DFT results

Calculations on m-phase ZrO2 with P21/c symmetry (on a (101) polar-phase template at +3% epitaxial strain, each phase in its own minimum-energy orientation) with r²SCAN+rVV10 yield a mean Bader charge of Zr of 2.68 e and a mean Bader charge of O of -1.34 e.
Calculations on P21/c HfO2 with 75% Zr on the cation sublattice in a layered arrangement that sequentially fills neighboring cation planes normal to the polar-phase a axis (supercell of Zr24Hf8O64, σij = 0 for all components) with r²SCAN+rVV10 yield a mean Bader charge of Zr of 2.68 e, a mean Bader charge of Hf of 2.72 e and a mean Bader charge of O of -1.35 e.
With r²SCAN+rVV10, we obtain for antipolar orthorhombic (Pbca) HfO2 with Zr on 50% of the cation sites, with the dopants filling adjacent cation planes in turn, normal to the polar phase's a axis (supercell of Hf16Zr16O64, σij = 0 for all components) a mean Bader charge of Zr of 2.69 e, a mean Bader charge of Hf of 2.73 e and a mean Bader charge of O of -1.36 e.